Computed values

With r²SCAN, we obtain for EuDy2S4 in Pnma, no. 62 a vib. free energy (50 K) of 31 meV/atom, a vib. free energy (100 K) of 27 meV/atom, a vib. free energy (200 K) of 7 meV/atom, a vib. free energy (298 K) of -23 meV/atom, a vib. free energy (600 K) of -160 meV/atom and a vib. free energy (1000 K) of -400 meV/atom.
With r2SCAN+rVV10, we obtain for SrHgGeSe4 in Ama2, no. 40 a vib. free energy (50 K) of 22 meV/atom, a vib. free energy (100 K) of 15 meV/atom, a vib. free energy (200 K) of -12 meV/atom, a vib. free energy (298 K) of -51 meV/atom, a vib. free energy (600 K) of -214 meV/atom and a vib. free energy (1000 K) of -490 meV/atom.